Computed values

With r2SCAN meta-GGA, we obtain for Cd2Hg2ZnSTe4 (space group Cm, #8) an E_form of -0.43 eV per atom.
Calculations on RuNi3 (space group I4/mmm, #139) with DFT (PBEsol) yield an E_form of 0.09 eV per atom.